DFT results

PBE+D3(BJ) gives Pb at the Ga position (Pb_Ga) (site 1 of 2) in epsilon-GaTe (substituted fraction x = 1/16) (remark: doubtful: the moment doesn't fit the electron count, so bands are partly filled on this k-mesh) a calculated gap between filled and empty levels of 0.000 eV.
DFT (PBE) gives a neutral S-site vacancy (V_S) in ordered Cd0.5Hg0.5S0.5Te0.5 [P3m1] (calculated in a cell of 36 atoms) a calculated gap between filled and empty levels of 0.000 eV.